First-principles data

With r2SCAN, we obtain for Ti<sub>2</sub>InC MAX phase (+1.2% biaxial strain in the (10-10) plane) a lattice constant c of 14.31 Å, a density of 6.040 g/cm³, a mean distance to the nearest neighbour of 2.352 Å, a shortest distance from In to its first shell of neighbours of 3.056 Å, a longest distance from In to its first shell of neighbours of 3.169 Å and a strain normal to the (10-10) plane of -0.483 %. Experiment gives unstrained Ti2InC (P63/mmc) c = 14.06 Å (X-ray diffraction) and a density of 6.2 g/cm³ (theoretical density from lattice parameters).
Calculations on ZrVRu<sub>2</sub> in P4/mmm, tetragonal with r2SCAN (remark: doubtful: two programs disagree under PBEsol) yield a lattice constant c of 6.446 Å.
With r2SCAN, we obtain for LiCuInAlTe<sub>4</sub> in I-4, tetragonal (+2% uniaxial strain along [110]) a lattice constant c of 12.37 Å, a density of 4.950 g/cm³, a mean distance to the nearest neighbour of 2.658 Å, a shortest distance from Cu to its first shell of neighbours of 2.608 Å, a longest distance from Cu to its first shell of neighbours of 2.630 Å and a mean transverse strain of -0.546 %.